Calculated properties

crystal, space group, theory, cell volume per atom [Å^3/atom]
Mg3Hg2Se5, C2, r2SCAN, 27.5